compound & symmetry & theory & result \\
\hline
monoclinic K2UTe2Se & C2/m, #12 & r2SCAN+rVV10 & distance between the nearest uranium and selenium atoms 2.85 angstrom; distance between the nearest uranium and tellurium atoms 3.08 angstrom; distance between the nearest potassium and selenium atoms 3.29 angstrom; distance between the nearest potassium and tellurium atoms 3.38 angstrom \\
Y2Cr2O7 & C2/m & r2SCAN+U & distance between the nearest chromium and oxygen atoms 1.77 angstrom; distance between the nearest yttrium and oxygen atoms 2.22 angstrom \\
Tl2Sb2OF10 & P2/c & r2SCAN & distance between the nearest antimony and fluorine atoms 1.91 angstrom; distance between the nearest antimony and oxygen atoms 1.93 angstrom; distance between the nearest thallium and fluorine atoms 2.68 angstrom \\
Na$_2$AgPuBr$_6$ & P2$_1$/c & r2SCAN+U & distance between the nearest silver and bromine atoms 2.80 angstrom; distance between the nearest plutonium and bromine atoms 2.86 angstrom; distance between the nearest sodium and bromine atoms 2.99 angstrom \\
TaAl10 & Fd-3m & r2SCAN & distance between the nearest tantalum and aluminum atoms 2.59 angstrom; shortest Al–Al distance 2.66 angstrom \\
Sr$_2$CuO$_2$IBr & I4mm & r2SCAN+U+rVV10 & distance between the nearest copper and oxygen atoms 2.00 angstrom; distance between the nearest strontium and oxygen atoms 2.58 angstrom; distance between the nearest copper and bromine atoms 3.02 angstrom; distance between the nearest strontium and iodine atoms 3.33 angstrom \\
LaThN$_2$I & P2$_1$/m & r2SCAN+rVV10 & distance between the nearest thorium and nitrogen atoms 2.24 angstrom; distance between the nearest lanthanum and nitrogen atoms 2.39 angstrom; distance between the nearest lanthanum and iodine atoms 3.53 angstrom \\
Ag$_5$VO$_4$F$_2$ & Amm2 & r2SCAN & distance between the nearest vanadium and oxygen atoms 1.72 angstrom; distance between the nearest silver and oxygen atoms 2.12 angstrom; distance between the nearest silver and fluorine atoms 2.38 angstrom \\
Sc$_3$Co$_3$Zn$_8$ & Immm & r2SCAN & distance between the nearest cobalt and zinc atoms 2.42 angstrom; shortest Zn–Zn distance 2.45 angstrom; shortest Co–Co distance 2.49 angstrom; distance between the nearest scandium and cobalt atoms 2.69 angstrom; distance between the nearest scandium and zinc atoms 2.90 angstrom \\
Rb$_3$Pr$_2$BiS$_6$ & C2/m & r2SCAN+rVV10 & distance between the nearest bismuth and sulfur atoms 2.86 angstrom; distance between the nearest praseodymium and sulfur atoms 2.88 angstrom; distance between the nearest rubidium and sulfur atoms 3.31 angstrom \\
Os$_2$NBr$_8$ & P$\bar{1}$ & r2SCAN+rVV10 & distance between the nearest osmium and nitrogen atoms 1.75 angstrom; distance between the nearest osmium and bromine atoms 2.43 angstrom \\
CuPdO$_3$ & P$\bar{1}$ & r2SCAN+U & distance between the nearest copper and oxygen atoms 1.91 angstrom; distance between the nearest palladium and oxygen atoms 1.99 angstrom \\
SrLaTcN$_4$ & P2$_1$/m & r2SCAN & distance between the nearest technetium and nitrogen atoms 1.79 angstrom; distance between the nearest lanthanum and nitrogen atoms 2.48 angstrom; distance between the nearest strontium and nitrogen atoms 2.68 angstrom \\
Ga$_2$GeSb & I$\bar{4}$2d & r2SCAN+rVV10 & distance between the nearest gallium and germanium atoms 2.45 angstrom; distance between the nearest gallium and antimony atoms 2.65 angstrom \\
Sc$_4$Ru$_3$Ag & R$\bar{3}$m & r2SCAN & distance between the nearest scandium and ruthenium atoms 2.69 angstrom; distance between the nearest scandium and silver atoms 2.84 angstrom \\
Sr$_4$N$_2$IBr & R$\bar{3}$m & r2SCAN+rVV10 & distance between the nearest strontium and nitrogen atoms 2.64 angstrom; distance between the nearest strontium and bromine atoms 3.24 angstrom; distance between the nearest strontium and iodine atoms 3.42 angstrom \\